Calculated properties

compound, space group, system, method, remark, result
wurtzite GaN, P63mc, complex formed by a Si substitutional on Ga and a N vacancy, r2SCAN, Si_Ga–v_N(+4) may not be converged, metastable (4+/3+) transition level above the valence band -0.11 eV
hafnium zirconium oxide HfZrO4, Pc, "complex formed by an Al substitutional on Zr and a Mg substitutional on Hf, chemically ordered alloy", r2SCAN, Al_Zr–Mg_Hf can rearrange into a lower defect, metastable (2-/3-) triple acceptor level above the valence band 0.78 eV
InGaZnO4, P2/m, "vacancy of Ga next to interstitial H, an ordered alloy", r2SCAN, the host may rearrange around v_Ga–H_i(0), metastable (0/-) acceptor level above the valence band 0.32 eV
ferroelectric orthorhombic HfO2, -, Sr substitutional on Hf, r2SCAN, -, metastable (0/-) acceptor level above the valence band 0.29 eV; metastable (-/2-) double acceptor level above the valence band 0.42 eV